In2GeSiO7 (Cm), neutral indium self-interstitial (In_{i}), 33-site supercell, all Δμ = 0 relative to the elemental phases by DFT (PBE) (remark: doubtful: it includes the strain energy of another functional's geometry) → formation energy 3.94 eV
RuCuAg (I4mm), neutral Cu-on-Ru antisite, 27-atom cell, from the pure elements by DFT (PBEsol) → formation energy -0.85 eV
Cd3Mg3S5Se (P3m1), neutral interstitial hydrogen (H_{i}), 36-site supercell, all Δμ = 0 relative to the elemental phases by LAK (remark: doubtful: it includes the strain energy of another functional's geometry) → formation energy 2.15 eV
AlP (Imm2), neutral Cu interstitial, under +0.8% of biaxial strain in the (110) plane, 32-atom cell, Al-rich by PBE+D3 (remark: doubtful: it includes the strain energy of another functional's geometry) → formation energy 2.17 eV
Zn6S4SeTe (P3m1), neutral tellurium on the zinc site (Te_{Zn}) (site 4 of 6), 36-site supercell, all Δμ = 0 relative to the elemental phases by DFT (PBE) (remark: doubtful: it includes the strain energy of another functional's geometry) → formation energy 4.06 eV
Al3GaO6 (Cm), neutral Al vacancy (site 1 of 3), 30-atom cell, from the pure elements by DFT (r2SCAN) → formation energy 13.25 eV
TaWAl10 (P312), neutral Ta-on-Al antisite (site 2 of 5), 36-atom cell, from the pure elements by DFT (PBEsol) (remark: doubtful: it includes the strain energy of another functional's geometry) → formation energy -0.34 eV
Zn4CdS4Te (Cm), neutral tellurium on the sulfur site (Te_{S}) (site 4 of 4), 30-site supercell, all Δμ = 0 relative to the elemental phases by rev-vdW-DF2 (remark: doubtful: it includes the strain energy of another functional's geometry) → formation energy 0.93 eV
Ga2FeTe4 (P-42m), neutral iron self-interstitial (Fe_{i}), 28-site supercell, all Δμ = 0 relative to the elemental phases by PET-OMat-S (machine-learned potential) (remark: not the ground state) → formation energy 0.84 eV
Y3Si2F (P-4m2), neutral Y vacancy (16-fold site), 24-atom cell, from the pure elements by DFT (PBEsol) → formation energy 2.46 eV
In5PAs3Sb (Cm), neutral indium-site vacancy (V_{In}) (site 4 of 5), 30-site supercell, all Δμ = 0 relative to the elemental phases by PBE+D3 (remark: doubtful: it includes the strain energy of another functional's geometry) → formation energy 2.50 eV
AlInGa2P3As (Pm), neutral Ga vacancy (next to 4 P), 32-atom cell, from the pure elements by DFT (r2SCAN) (remark: doubtful: it includes the strain energy of another functional's geometry) → formation energy 4.66 eV
YSc2InN4 (R3m), neutral Y vacancy, 32-atom cell, from the pure elements by DFT (PBE) → formation energy 7.91 eV
K2TaNbO6 (P4/mmm), neutral O vacancy (next to 1 Nb and 1 Ta), 30-atom cell, from the pure elements by DFT (LDA) → formation energy 6.03 eV
Pb2Ag5O6 (P-31m), neutral lead on the silver site (Pb_{Ag}) (3-fold site), 26-site supercell, all Δμ = 0 relative to the elemental phases by DFT (PBE) (remark: doubtful: it includes the strain energy of another functional's geometry) → formation energy -0.33 eV
ZnMg3O4 (Pm-3m), neutral magnesium-site vacancy (V_{Mg}), 32-site supercell, all Δμ = 0 relative to the elemental phases by DFT (PBEsol) → formation energy 7.62 eV